Simulation summary

formula; symmetry; functional; volume per atom [Å³ per atom]
Nb2AlC MAX phase; #194; PET-OMat-S (machine-learned potential); 14.8